{"formula": "Hf on Ga's site with added H near the interface of amorphous Al2O3 on β-Ga2O3(-201)", "case": "interface 1, 2.3 Å deep in β-Ga₂O₃", "xc": "r²SCAN", "remark": "one site in one model; its depth differs with its charge; not checked against measurements", "binding energy (positive if bound) relative to interstitial H 4.3 Å into the β-Ga2O3 (Fermi level at the VBM of β-Ga2O3) [eV]": -0.06, "binding energy (positive if bound) relative to interstitial H 4.3 Å into the β-Ga2O3 (Fermi level at mid-gap of β-Ga2O3) [eV]": -0.06, "binding energy (positive if bound) relative to interstitial H 4.3 Å into the β-Ga2O3 (Fermi level at the CBM of β-Ga2O3) [eV]": -0.06}